{"formula": "Ba2S2Se2Zr", "sg": "I4/mmm", "xc": "DFT-LDA", "me* [m_e]": 0.23}